Formula & Symmetry & System & Method & Result & experiment \\
\hline
TaB6 & P3m1 & - & DFT (r2SCAN) & theoretical density 6.78 g/cm3; energy above the convex hull of competing phases 207 meV/atom; E_coh 6.58 eV atom⁻¹; N(E_F) 0.18 per eV per atom & - \\
Al3ZnO5 & P6_322, no. 182 & - & DFT (r2SCAN) & theoretical density 4.02 g/cm3; energy above the convex hull of competing phases 158 meV/atom; E_coh 5.75 eV atom⁻¹ & - \\
γ-copper(I) bromide & - & - & DFT (r2SCAN) & theoretical density 5.28 g/cm3; energy above the convex hull of competing phases 48 meV/atom; E_coh 2.94 eV atom⁻¹ & density 5.169 g/cm³ (zincblende, single crystal, 300 K, X-ray density), cohesive energy 2.9 eV per atom \\
CuYCaO3 & P2_1/m, no. 11 & - & DFT (r2SCAN) & theoretical density 4.47 g/cm3; E_coh 5.89 eV atom⁻¹ & - \\
Ti3N & P-31c, no. 163 & - & DFT (r2SCAN) & theoretical density 4.75 g/cm3; energy above the convex hull of competing phases 37 meV/atom; E_coh 5.77 eV atom⁻¹; N(E_F) 0.65 per eV per atom & - \\
Lu3O4 & C2/m, no. 12 & - & r2SCAN+rVV10 & theoretical density 10.14 g/cm3; energy above the convex hull of competing phases 59 meV/atom; E_coh 7.27 eV atom⁻¹ & - \\
CuCd2AlSe4 & I-42m & - & DFT (r2SCAN) & theoretical density 5.24 g/cm3; energy above the convex hull of competing phases 15 meV/atom; E_coh 3.21 eV atom⁻¹ & - \\
superfluorous phase B (Mg10Si3O14F4) & - & - & DFT (r2SCAN) & theoretical density 3.44 g/cm3; energy above the convex hull of competing phases 36 meV/atom; E_coh 5.59 eV atom⁻¹ & - \\
indium germanate (In2Ge2O7) & Fd-3m, no. 227 & - & DFT (r2SCAN) & theoretical density 7.00 g/cm3; energy above the convex hull of competing phases -8 meV/atom; E_coh 4.79 eV atom⁻¹ & - \\
FePd7Be8 & I4132 & - & DFT (r2SCAN) & theoretical density 8.28 g/cm3; energy above the convex hull of competing phases 37 meV/atom; E_coh 4.47 eV atom⁻¹; N(E_F) 0.27 per eV per atom & - \\
CoY2Se2F4 & P-3m1, no. 164 & - & r2SCAN+rVV10 & theoretical density 5.79 g/cm3; energy above the convex hull of competing phases 76 meV/atom; E_coh 5.60 eV atom⁻¹ & - \\
AgZnInSe3 & Cm & - & r2SCAN+rVV10 & theoretical density 5.64 g/cm3; energy above the convex hull of competing phases 18 meV/atom; E_coh 3.19 eV atom⁻¹ & - \\
Zn3CuO3 & Cmc2_1, no. 36 & - & DFT (r2SCAN) & theoretical density 6.10 g/cm3; energy above the convex hull of competing phases 53 meV/atom; E_coh 3.75 eV atom⁻¹; N(E_F) 0.06 per eV per atom & - \\
Cu4AuPO4 & P-1 & - & r2SCAN+rVV10 & theoretical density 7.52 g/cm3; energy above the convex hull of competing phases 42 meV/atom; E_coh 4.61 eV atom⁻¹ & - \\
VIrBi2Te6 & P2_1, no. 4 & - & r2SCAN+rVV10 & theoretical density 7.90 g/cm3; energy above the convex hull of competing phases 101 meV/atom; E_coh 3.53 eV atom⁻¹; N(E_F) 0.06 per eV per atom & - \\
CrTaTi & Cmcm, no. 63 & - & DFT (r2SCAN) & theoretical density 9.85 g/cm3; energy above the convex hull of competing phases 64 meV/atom; E_coh 5.32 eV atom⁻¹; N(E_F) 0.59 per eV per atom & - \\
Nb3As4 & Cm, no. 8 & - & r2SCAN+rVV10 & theoretical density 7.75 g/cm3; energy above the convex hull of competing phases 11 meV/atom; E_coh 5.38 eV atom⁻¹; N(E_F) 0.16 per eV per atom & - \\
AgSbTe3 & C2, no. 5 & - & r2SCAN+rVV10 & theoretical density 6.70 g/cm3; energy above the convex hull of competing phases 13 meV/atom; E_coh 2.77 eV atom⁻¹ & - \\
thorium sesquiselenide (Th2Se3) & Pmc2_1, no. 26 & - & DFT (r2SCAN) & theoretical density 8.46 g/cm3; E_coh 5.74 eV atom⁻¹; N(E_F) 0.581 per eV per atom & - \\
CuK4Sb3 & I2_12_12_1, no. 24 & - & DFT (r2SCAN) & theoretical density 3.36 g/cm3; E_coh 2.32 eV atom⁻¹ & - \\
Fe4GeO8 & P6_3mc, no. 186 & - & DFT (r2SCAN) & theoretical density 5.11 g/cm3; energy above the convex hull of competing phases 85 meV/atom; E_coh 5.11 eV atom⁻¹ & - \\
LiNb3V8In4 & Pm-3m & - & DFT (r2SCAN) & theoretical density 7.05 g/cm3; E_coh 4.26 eV atom⁻¹; N(E_F) 0.847 per eV per atom & - \\
TiGaSc2O6 & P31m, no. 157 & - & r2SCAN+U & theoretical density 4.56 g/cm3; energy above the convex hull of competing phases 79 meV/atom; N(E_F) 0.10 per eV per atom & - \\
calcium phosphide (Ca3P2) & P-3m1, no. 164 & - & DFT (r2SCAN) & theoretical density 2.28 g/cm3; E_coh 3.92 eV atom⁻¹ & Ca3P2 (phase not stated): density 2.51 g/cm³ \\
MoLa3S6 & Pmc2_1, no. 26 & - & r2SCAN+rVV10 & theoretical density 5.21 g/cm3; energy above the convex hull of competing phases 49 meV/atom; E_coh 5.80 eV atom⁻¹ & - \\
LaCaO2 & P-3m1, no. 164 & - & DFT (r2SCAN) & theoretical density 4.53 g/cm3; E_coh 5.90 eV atom⁻¹ & - \\
TaSi & C2/m & no spin & DFT (r2SCAN) & theoretical density 10.91 g/cm3; E_coh 6.64 eV atom⁻¹; N(E_F) 0.333 per eV per atom & - \\
SnIn2Pd2Co4Sc3 & Immm, no. 71 & - & BEEF-vdW & theoretical density 7.89 g/cm3; N(E_F) 0.38 per eV per atom & - \\
GaAl2MoTe6 & P1 & - & r2SCAN+rVV10 & theoretical density 5.54 g/cm3; energy above the convex hull of competing phases 42 meV/atom; E_coh 3.55 eV atom⁻¹; N(E_F) 0.06 per eV per atom & - \\
ZrScAg3Te5 & Pm, no. 6 & - & r2SCAN+rVV10 & theoretical density 6.86 g/cm3; energy above the convex hull of competing phases 32 meV/atom; E_coh 3.90 eV atom⁻¹ & - \\
Fe3AlC & R-3m & - & DFT (r2SCAN) & theoretical density 6.18 g/cm3; energy above the convex hull of competing phases 118 meV/atom; E_coh 5.07 eV atom⁻¹; N(E_F) 0.64 per eV per atom & - \\
Ni4YPSe4 & C2/m, no. 12 & - & r2SCAN+rVV10 & theoretical density 5.68 g/cm3; energy above the convex hull of competing phases 231 meV/atom; E_coh 4.48 eV atom⁻¹; N(E_F) 0.70 per eV per atom & - \\